DFT results

Calculations on LaYCu$_{2}$O$_{4}$ (P2/m, No. 10) with r2SCAN (remark: doubtful: the cell and its end members may not have kept one structure) yield an energy of mixing from LaCuO2 and YCuO2 in the R-3m structure of 16.07 meV/atom.